DFT results

tin manganese oxide (SnMnO4) (space group P21/c)
functional: DFT-PBEsol
energy of formation: -1.72 eV/atom

Sr3HgSb2O9 (space group P-3m1)
functional: DFT-PBEsol
energy of formation: -1.95 eV/atom

TaMo2BC (space group Pmc21)
functional: RPA@r²SCAN
remark: doubtful: it includes the strain energy of another functional's geometry
energy of formation: -0.11 eV/atom

strontium lead selenide (SrPb2Se3) (space group Immm)
functional: OFR2
energy of formation: -1.16 eV/atom

SnTaNbTe6 (space group Cm)
functional: mBEEF
remark: doubtful: it includes the strain energy of another functional's geometry
energy of formation: -0.28 eV/atom

sodium strontium iron nitride (NaSr2Fe2N3) (space group Cc)
functional: DFT (r2SCAN)
remark: doubtful
energy of formation: -0.60 eV/atom

RhPt8 intermetallic (space group I4/mmm)
functional: DFT-PBEsol
energy of formation: 0.00 eV/atom

Au2CuZn intermetallic (space group P4/mmm)
functional: hybrid DFT (HSE06)
remark: doubtful: it includes the strain energy of another functional's geometry
energy of formation: -0.17 eV/atom

Ba2WAuO6 (space group C2/m)
functional: DFT (r2SCAN)
energy of formation: -2.30 eV/atom

scandium gallium nitride (Sc5Ga3N8) (space group Cmm2)
functional: DFT (r2SCAN)
energy of formation: -1.41 eV/atom

indium aluminum oxide (In3AlO) (space group Pm-3m)
functional: mBEEF
energy of formation: -0.07 eV/atom

Ca2ZnSn2 intermetallic (space group C2/m)
functional: SG4
energy of formation: -0.59 eV/atom